First-principles data

PBE+D3(BJ) gives a 2D sheet of TiS2 (bilayer, 0° twist, S atop Ti) a density of states within about 0.2 eV of the Fermi level of 0.148 states/eV per atom and a binding energy of the two layers of 0.424 J/m².

PBE+D3(BJ) predicts that a 2D sheet of WS2 (double layer, interlayer rotation 180°, S at the W top site) has an ionization energy of 5.25 eV.

rev-vdW-DF2 gives CaSnF2I2 in No. 99 an electron effective mass of 0.42 electron masses.

DFT-r2SCAN gives Sn2STe in R-3m a formation energy of -0.32 eV per atom.

MACE-MPA-0+D3(BJ) (machine-learned potential) gives In2AlGaAsSb3 in No. 25 (1/1 superlattice) a volume of 29.9 Å³ per atom.

rev-vdW-DF2 predicts that Mo2W2S4Se3Te in No. 6 (2/2 superlattice) has a calculated band gap of 0.61 eV.

DFT-r2SCAN gives ZrTaCN in R3m (remark: doubtful: it includes the strain energy of another functional's geometry) a formation energy of -1.28 eV per atom.

DFT-PBEsol predicts that Co2NiPtGe2Si2 in No. 25 (1/1 superlattice) has a largest spin moment on one atom of 0.449 μB.

RPBE predicts that AlBNP in No. 156 has an electron effective mass of 0.28 electron masses.

DFT-r2SCAN predicts that TiMoSSe2Te in No. 6 (1/1 superlattice) has a calculated band gap of 0.00 eV.

DFT-PBEsol gives Hf4CN3 in No. 12 a density of states within about 0.4 eV of the Fermi level of 0.259 states/eV per atom.

DFT (LDA) gives hcp Ag in P63/mmc a density of states within about 0.4 eV of the Fermi level of 0.270 states/eV per atom.